Computed values

Q: What does PBEsol give for tetragonal MgCd2Be2Te5 (space group I-4m2, #119)?
A: The elastic constant C13 is 38.12 GPa, the elastic constant C33 is 69.77 GPa, the elastic constant C44 is 21.17 GPa, the Poisson's ratio (Hill average) is 0.324, the longitudinal speed of sound in a polycrystal is 3.693 km/s and the transverse speed of sound in a polycrystal is 1.887 km/s.

Task: estimate the HSEsol result for SiGe (space group P-3m1).
Answer: computed band gap 0.68 eV
As measured, Si0.5Ge0.5 (alloy, amorphous) has an optical gap of 1.43 eV (film, hydrogenated a-Si,Ge:H, about 50 at.% Ge, magnetron sputtered, Tauc plot).

Q: What does optB86b-vdW give for hexagonal TaNiSi (space group P-62m, #189)?
A: The density of states within about 0.2 eV of the Fermi level is 0.759 states/eV per atom.

Q: What does r2SCAN+D3(BJ) give for trigonal SbS (space group P-3m1, #164)?
A: The lattice constant a is 3.954 Å, the lattice constant c is 22.66 Å, the density is 4.996 g/cm³, the mean distance to the nearest neighbour is 2.734 Å, the shortest distance from Sb to its first shell of neighbours is 2.666 Å and the longest distance from Sb to its first shell of neighbours is 2.899 Å.